Task: estimate the WC result for LiYbCu2P2 (lithium ytterbium copper phosphide) (P-3m1, trigonal).
Answer: density of states within about 0.2 eV of the Fermi energy 0.948 states/eV per atom